First-principles data

Compound  Space group  Case  Theory  Result
Zr₃TiTe₄P₂  -  free-standing 2D crystal  PET-OMAD-S (machine-learned potential)  E_mix (reference: Ti₂Te₂P and Zr₂Te₂P sheets of the same type) 10.93 meV per atom
MgScZr6Si8  C2  -  rVV10  D(E) averaged from about 0.4 eV below to about 0.4 eV above EF 0.420 states/eV per atom